DFT results

Crystal & Symmetry & Functional & ΔEf per H atom (RPA) [eV] \\
\hline
tetragonal Nb2HfH4 & I41/a & derived from the RPA on formation and cohesion (on r2SCAN's orbitals) & -0.42 \\
ZrNbH4 & P4/mmm & derived from the RPA on formation and cohesion (on r2SCAN's orbitals) & -0.559 \\